Computed values

compound	space group	theory	result
BaEuVO4	C2	HSE06	highest Eu on-site moment magnitude within atom-centered spheres 6.50 Bohr magnetons; highest V on-site moment magnitude within atom-centered spheres 1.25 Bohr magnetons
monoclinic YAlSe3	#6	r²SCAN+rVV10	average volume of yttrium atoms by Bader partitioning 15.3 Å^3; average volume of aluminum atoms by Bader partitioning 6.1 Å^3; average volume of selenium atoms by Bader partitioning 38.4 Å^3
triclinic CoS6F2	#2	r²SCAN+rVV10	Co 3d PDOS per atom integrated over occupied states 7.2; DOS-weighted average of E − E_VBM over occupied Co 3d states -2.53 eV; S 3p PDOS per atom integrated over occupied states 3.7; DOS-weighted average of E − E_VBM over occupied S 3p states -3.74 eV; F 2p PDOS per atom integrated over occupied states 5.7; DOS-weighted average of E − E_VBM over occupied F 2p states -4.02 eV
tetragonal CaCd4F10	#139	r²SCAN shifted to the HSE06 gap	n(0) 1.56; ε∞ 2.45; index of refraction at 589 nm 1.58; optical birefringence (λ → ∞) 0.000; optical anisotropy Δn (589 nm) 0.000; Abbe's number 70
rhombohedral SrIrO3	#167	r2SCAN	intraband plasma frequency 2.22 eV; RMS Fermi velocity 2.47 ×10⁵ m/s; product of resistivity and mean free path 26.5 ×10⁻¹⁶ Ω m²; lowest plasma frequency ωp 2.11 eV; largest principal plasma frequency 2.28 eV; ρλ product along the best axis 25.3 ×10⁻¹⁶ Ω m²
D022 NbPd3	I4/mmm	r2SCAN	average volume of niobium atoms by Bader partitioning 12.9 Å^3; average volume of palladium atoms by Bader partitioning 16.1 Å^3
C12H14ClNO2S	P-1	r²SCAN+rVV10 shifted to the HSE06 gap	n(0) 1.77; ε∞ 3.12; index of refraction at 589 nm 1.82; optical birefringence (λ → ∞) 0.427; optical anisotropy Δn (589 nm) 0.500; Abbe's number 20
Cs2AgCu2F7	I4/mmm	r2SCAN	volume 16 Å3/atom
monoclinic Sc2MnGeSi	#12	r2SCAN	stiffness coefficient c46 0.9 GPa
trigonal KVSbI6	#149	r²SCAN+U+rVV10	average volume of potassium atoms by Bader partitioning 22.5 Å^3; average volume of vanadium atoms by Bader partitioning 13.5 Å^3; average volume of antimony atoms by Bader partitioning 23.2 Å^3; average volume of iodine atoms by Bader partitioning 50.6 Å^3
tetragonal Na3Sr2F7	#139	r2SCAN	volume 20 Å3/atom
VNiSb	P4/nmm	r²SCAN + spin-orbit coupling	local orbital moment on V for spin quantisation along the c axis -0.017 Bohr magnetons; orbital contribution to the V magnetic moment with spins oriented along the a axis -0.014 Bohr magnetons
orthorhombic Ba2YScO5	#36	r²SCAN + spin-orbit coupling	r2SCAN band gap with spin-orbit coupling 3.70 eV
tetragonal Ba2Pt4Zn3Sn	#115	r2SCAN	⟨q_Bader⟩(Ba) 1.32 e; ⟨q_Bader⟩(Pt) -1.08 e; ⟨q_Bader⟩(Zn) 0.37 e; ⟨q_Bader⟩(Sn) 0.57 e
tetragonal LaAuSi3	#107	r2SCAN	volume 19 Å3/atom
triclinic C7H8AgN3O4	#2	r²SCAN+rVV10	Ag 4d PDOS per atom integrated over occupied states 9.8; DOS-weighted average of E − E_VBM over occupied Ag 4d states -1.91 eV; C 2p PDOS per atom integrated over occupied states 2.8; DOS-weighted average of E − E_VBM over occupied C 2p states -5.30 eV; O 2p PDOS per atom integrated over occupied states 4.5; DOS-weighted average of E − E_VBM over occupied O 2p states -3.93 eV
monoclinic Rb2PuHfTe4	#10	r²SCAN+rVV10	abs(m_spin) on Pu (SOC) 4.96 Bohr magnetons; abs(m_spin) on Hf (SOC) 0.33 Bohr magnetons
monoclinic ZnSn2Se4	#5	r²SCAN+rVV10	⟨q_Bader⟩(Zn) 0.81 e; ⟨q_Bader⟩(Sn) 1.09 e; ⟨q_Bader⟩(Se) -0.75 e
rhombohedral graphite (carbon)	-	r²SCAN+rVV10	⟨q_Bader⟩(C) 0.00 e
MgF2	Pa-3	r2SCAN	average electron effective mass 0.52 m_e
monohydrocalcite (CaCO3·H2O)	-	r²SCAN+rVV10	first-order pressure coefficient of the electronic gap 129 meV/GPa; theoretical V(dE_g/dV) -7.48 eV; theoretical dE_g^dir/d ln V -7.69 eV; bulk modulus B 57.8 GPa
trigonal Ti4CSb2P	#164	r2SCAN	stiffness coefficient c11 152 GPa; stiffness coefficient c12 141 GPa; stiffness coefficient c13 104 GPa; stiffness coefficient c33 216 GPa; stiffness coefficient c44 110 GPa; stiffness coefficient c14 9.6 GPa
tetragonal Nb2CuSb3	#115	r2SCAN	G 79.1 GPa; modulus of elasticity 197 GPa; ν 0.24; crystallographic density Dx 8.58 g/cm³; bulk modulus B 128 GPa; universal elastic anisotropy (AU) 0.38
monoclinic TaMo9	#11	r2SCAN	⟨q_Bader⟩(Ta) 0.61 e; ⟨q_Bader⟩(Mo) -0.07 e